Simulation summary

Calculations on Ta₅PbGe₆ (space group Cmmm) with HSE06 yield a density of electronic states g(E) within roughly 0.4 eV on either side of the Fermi level of 0.396 states/eV per atom.
With N12, we obtain for Au2GaSe3 (space group Cc) (on the lattice of Au2GaTe3) a density of electronic states g(E) within roughly 0.4 eV on either side of the Fermi level of 0.531 states/eV per atom.